## La3YAs4 (Cmmm), on the lattice of La3YSb4
HSE06 hybrid DFT results
theoretical bandgap: 0.31 eV